Computed values

[a search for surface states (r2SCAN+rVV10)] Cd₄Te₃S (space group Pmm2) (remark: may differ on a face or cut of like energy): calculated E_g(surface, semilocal) = 0.93 eV